- cubic InAs (space group F-43m, no. 216), Ge replacing As, charge -1, no free-carrier scattering, 1e20 defects/cm³: PBEsol (partly with r2SCAN force constants) + T-matrix and Boltzmann transport (remark: the same calculation in r2SCAN missed its lab check on dopants that give free carriers; the defect's scattering is probably a little low; the change in the bonds probably reaches beyond the atoms calculated; the host's gap nearly or wholly closes in this functional) phonon thermal conductivity kph at 300 K for a Casimir length of 20 nm 2.98 W m⁻¹ K⁻¹, phonon thermal conductivity kph at 300 K for a Casimir length of 100 nm 6.25 W m⁻¹ K⁻¹, phonon thermal conductivity kph at 300 K for a Casimir length of 1000 nm 12.3 W m⁻¹ K⁻¹
- sapphire (Al2O3), Fe replacing Al, neutral, 5 unpaired electrons, averaged over directions: r2SCAN + T-matrix and Boltzmann transport (remark: this method missed its lab check; leaves out scattering by the defect's spin or reorientation) kL (300 K, defect conc. 1e17 cm⁻³) 39.5 W m⁻¹ K⁻¹, lattice thermal conductivity at 300 K for a defect concentration of 1 × 10¹⁸ cm⁻³ 39.5 W m⁻¹ K⁻¹, κ_lat(300 K) at a defect concentration of 1×10¹⁹ cm⁻³ 38.8 W m⁻¹ K⁻¹, κL at 300 K with 1 × 10²⁰ defects/cm³ 34.6 W m⁻¹ K⁻¹, κL at 300 K with 1 × 10²¹ defects/cm³ 22.9 W m⁻¹ K⁻¹
- 4H-SiC (space group P63mc, no. 186), Zr replacing C, 4H polytype, quasi-cubic (k) C site, charge +2, Zr relaxed off the site, no free-carrier scattering, 1e20 defects/cm³: PBEsol (partly with r2SCAN force constants) + T-matrix and Boltzmann transport (remark: the same calculation in r2SCAN missed its lab check on dopants that give free carriers; the defect's scattering is probably a little low; from a small supercell, whose images affect the defect strongly) lattice thermal conductivity perpendicular to the c axis at 300 K 110 W m⁻¹ K⁻¹, lattice thermal conductivity along the c axis at 300 K 108 W m⁻¹ K⁻¹
- wurtzite AlN (space group P63mc, no. 186), Ba replacing Al, charge -1, no free-carrier scattering, 1e20 defects/cm³: r2SCAN + T-matrix and Boltzmann transport (remark: this method missed its lab check on dopants that give free carriers; the defect's scattering is probably a little low) lattice thermal conductivity perpendicular to the c axis at 300 K 98.4 W m⁻¹ K⁻¹, lattice thermal conductivity along the c axis at 300 K 104 W m⁻¹ K⁻¹
- diamond-cubic Ge (space group Fd-3m, no. 227), S at a substitutional site, charge +1, 1 unpaired electron, no free-carrier scattering, 1e20 defects/cm³: PBEsol (partly with r2SCAN force constants) + T-matrix and Boltzmann transport (remark: the same calculation in r2SCAN missed its lab check on dopants that give free carriers; leaves out scattering by the defect's spin or reorientation; from a small supercell, whose images affect the defect strongly; the host's gap nearly or wholly closes in this functional; sensitive to a small gap between the defect's levels) lattice thermal conductivity at 300 K with defect scattering from the mass difference only 46.4 W m⁻¹ K⁻¹, LTC at 300 K with the defect modelled solely by changes in interatomic force constants 32.5 W m⁻¹ K⁻¹
- zinc-blende AlAs (space group F-43m), Zr on Al's site, charge +1, no free-carrier scattering: PBEsol (partly with r2SCAN force constants) + T-matrix and Boltzmann transport (remark: the same calculation in r2SCAN missed its lab check on dopants that give free carriers; the defect's scattering is probably a little low) kL (300 K, defect conc. 1e17 cm⁻³) 70.2 W m⁻¹ K⁻¹, lattice thermal conductivity at 300 K for a defect concentration of 1 × 10¹⁸ cm⁻³ 67.3 W m⁻¹ K⁻¹, κ_lat(300 K) at a defect concentration of 1×10¹⁹ cm⁻³ 52.6 W m⁻¹ K⁻¹, κL at 300 K with 1 × 10²⁰ defects/cm³ 26.1 W m⁻¹ K⁻¹, κL at 300 K with 1 × 10²¹ defects/cm³ 9.24 W m⁻¹ K⁻¹
- ZnInGaO4 (space group R3m, no. 160), As replacing In, ordered model, charge +2, no free-carrier scattering, 1e20 defects/cm³, averaged over directions: PBEsol (partly with r2SCAN force constants) + T-matrix and Boltzmann transport (remark: the same calculation in r2SCAN missed its lab check on dopants that give free carriers; the defect's scattering is probably a little low; the real, disordered material conducts heat much less well) LTC at 300 K with the defect modelled solely by changes in interatomic force constants 20.4 W m⁻¹ K⁻¹
- zinc-blende GaP, Cl replacing P, charge +2, no free-carrier scattering: HSE06 (partly with r2SCAN force constants) + T-matrix and Boltzmann transport (remark: the same calculation in r2SCAN missed its lab check on dopants that give free carriers; the defect's scattering is probably a little low) kL (300 K, defect conc. 1e17 cm⁻³) 112 W m⁻¹ K⁻¹, lattice thermal conductivity at 300 K for a defect concentration of 1 × 10¹⁸ cm⁻³ 103 W m⁻¹ K⁻¹, κ_lat(300 K) at a defect concentration of 1×10¹⁹ cm⁻³ 73.3 W m⁻¹ K⁻¹, κL at 300 K with 1 × 10²⁰ defects/cm³ 36.9 W m⁻¹ K⁻¹, κL at 300 K with 1 × 10²¹ defects/cm³ 15.5 W m⁻¹ K⁻¹
- wurtzite GaN, P replacing Ga, charge +2, no free-carrier scattering, 1e20 defects/cm³, averaged over directions: r2SCAN + T-matrix and Boltzmann transport (remark: this method missed its lab check on dopants that give free carriers) lattice thermal conductivity at 300 K with defect scattering from the mass difference only 180 W m⁻¹ K⁻¹
- wurtzite BeO (space group P63mc), S on O's site, neutral, 1e20 defects/cm³, averaged over directions: HSE06 (partly with r2SCAN force constants) + T-matrix and Boltzmann transport (remark: the same calculation in r2SCAN missed its lab check) lattice thermal conductivity at 300 K with defect scattering from the mass difference only 270 W m⁻¹ K⁻¹, LTC at 300 K with the defect modelled solely by changes in interatomic force constants 268 W m⁻¹ K⁻¹
- beta-Ga2O3 (space group C2/m, no. 12), V_Ga, octahedral Ga site, charge -3, no free-carrier scattering, 1e20 defects/cm³, axes b < c < a: HSE06 (partly with r2SCAN force constants) + T-matrix and Boltzmann transport (remark: the same calculation in r2SCAN missed its lab check on dopants that give free carriers; the defect's scattering is probably a little low; a lower structure may have been missed; this charge state may not be the stable one) lattice thermal conductivity along the a axis at 300 K 9.57 W m⁻¹ K⁻¹, lattice contribution to the thermal conductivity along [010] at 300 K 14.4 W m⁻¹ K⁻¹, lattice thermal conductivity κL along c* at 300 K 13.2 W m⁻¹ K⁻¹
- zincite (ZnO), In replacing Zn, charge +1, no free-carrier scattering, averaged over directions: PBEsol (partly with r2SCAN force constants) + T-matrix and Boltzmann transport (remark: the same calculation in r2SCAN missed its lab check on dopants that give free carriers; the defect's scattering is probably a little low) kL (300 K, defect conc. 1e17 cm⁻³) 46.4 W m⁻¹ K⁻¹, lattice thermal conductivity at 300 K for a defect concentration of 1 × 10¹⁸ cm⁻³ 46.2 W m⁻¹ K⁻¹, κ_lat(300 K) at a defect concentration of 1×10¹⁹ cm⁻³ 44.5 W m⁻¹ K⁻¹, κL at 300 K with 1 × 10²⁰ defects/cm³ 35.8 W m⁻¹ K⁻¹, κL at 300 K with 1 × 10²¹ defects/cm³ 18.6 W m⁻¹ K⁻¹
- cubic AlSb, Sn replacing Al, charge +1, no free-carrier scattering, 1e20 defects/cm³: PBEsol (partly with r2SCAN force constants) + T-matrix and Boltzmann transport (remark: the same calculation in r2SCAN missed its lab check on dopants that give free carriers; the defect's scattering is probably a little low) LTC at 300 K with the defect modelled solely by changes in interatomic force constants 36.6 W m⁻¹ K⁻¹
- cubic BAs, Sb replacing B, charge +1, 1 unpaired electron, no free-carrier scattering, 1e20 defects/cm³: PBEsol (partly with r2SCAN force constants) + T-matrix and Boltzmann transport (remark: the same calculation in r2SCAN missed its lab check on dopants that give free carriers; leaves out scattering by the defect's spin or reorientation; from a small supercell, whose images affect the defect strongly) phonon thermal conductivity kph at 300 K for a Casimir length of 20 nm 17.4 W m⁻¹ K⁻¹, phonon thermal conductivity kph at 300 K for a Casimir length of 100 nm 42.5 W m⁻¹ K⁻¹, phonon thermal conductivity kph at 300 K for a Casimir length of 1000 nm 72.6 W m⁻¹ K⁻¹
- zinc-blende Ge0.5Si0.5 (space group F-43m, no. 216), P replacing Si, ordered model, charge +1, no free-carrier scattering, 1e20 defects/cm³: HSE06 (partly with r2SCAN force constants) + T-matrix and Boltzmann transport (remark: the same calculation in r2SCAN missed its lab check on dopants that give free carriers; the real, disordered material conducts heat much less well) lattice thermal conductivity at 300 K with defect scattering from the mass difference only 132 W m⁻¹ K⁻¹, LTC at 300 K with the defect modelled solely by changes in interatomic force constants 121 W m⁻¹ K⁻¹
- zinc-blende BP (space group F-43m, no. 216), Sb replacing B, neutral, 1e20 defects/cm³: PBEsol (partly with r2SCAN force constants) + T-matrix and Boltzmann transport (remark: the same calculation in r2SCAN missed its lab check; rough, as its electronic state depends on the k-points) lattice thermal conductivity at 300 K with defect scattering from the mass difference only 138 W m⁻¹ K⁻¹, LTC at 300 K with the defect modelled solely by changes in interatomic force constants 167 W m⁻¹ K⁻¹